Calculated properties

PBE predicts that a 2D form of ordered BiSbSe₀.₅S₁.₅Te has an ionization potential of 5.84 eV.
HSE06@PBE gives LiBiZr₂Se₆ (Pmm2, #25) a calculated E_gap of 1.18 eV.